1. rhombohedral Ce₆GaS₁₂ (space group R-3, no. 148): r2SCAN+rVV10 mass density 4.62 g cm⁻³, energy relative to competing phases 80 meV/atom, atomization energy per atom 5.46 eV/atom, electronic DOS g(E_F) 1.48 per eV per atom
2. trigonal SrPbTeO₆ (space group P312, no. 149): DFT (r2SCAN) mass density 6.27 g cm⁻³, energy relative to competing phases -17 meV/atom, atomization energy per atom 4.31 eV/atom